VTiSiC3 (P3m1); BEEF-vdW; volume 11.8 A^3/atom